DFT results

At the PET-OMat-S (machine-learned potential) level, Cs2AuH5 (I4mm) shows an elastic stiffness constant C44 of 4.87 GPa, a Poisson's ratio (Voigt–Reuss–Hill average) of 0.310, a polycrystalline longitudinal elastic wave velocity v_l of 1.999 km s⁻¹, a polycrystalline transverse sound velocity of 1.050 km s⁻¹ and a Θ_D (elastic) of 121.4 K.

At the PBEsol level, Hf2O6PbSr (Imm2) (+1% uniaxial strain along [001]) shows an energy difference ΔE with respect to the unstrained lattice of 0.958 meV atom⁻¹ and a uniaxial stress (tension positive) of 2.251 GPa.

At the HSE06 level, Pd2VZn (P4/mmm) (on the lattice of VPd2Au) shows a density of states N(E) averaged over approximately E_F ± 0.2 eV of 0.394 states/eV per atom and a ⟨v_F⟩ of 5.782 10⁵ m/s.

According to r2SCAN, Cu2Ga2STe3 (C2) has a volume of 25 Å³/atom.